K2(HCO3)F·H2O (P21/m) was studied in r2SCAN shifted to the HSE06 gap, where its refractive index n along [010] at λ = 589 nm equals 1.40, its refractive index (589 nm, 45° from c) equals 1.47 and its RI at 589 nm (vibration direction 29° from a) equals 1.52.

Within r2SCAN + SOC, Ca3TaN3 (Cmcm, orthorhombic) is found to have a magnitude of the valence-band spin splitting of 0.00 meV, a valence-band linear Rashba/Dresselhaus spin-splitting coefficient of 0.00 eV Å, a CB spin splitting of 0.00 meV and a conduction band spin splitting parameter α_c of 0.00 eV Å.

Within r2SCAN, CdCrO4 (Cmcm, orthorhombic) is found to have a conduction-band density-of-states effective mass of 3.8 m₀, a N_C (300 K) of 1.8e+20 cm⁻³, a ΔE to next CB of 0.07 eV, a m_h of 1.6 m₀, an effective hole mass for density of states calculations of 1.5 m₀ and an effective valence band density of states (300 K) of 4.7e+19 cm⁻³.

Within r2SCAN, Sr2Ir3PdAs4 (P-4m2, tetragonal) is found to have a d_NN(Ir–As) of 2.47 angstrom, a d_NN(Pd–As) of 2.57 angstrom and a d_NN(Sr–As) of 3.25 angstrom.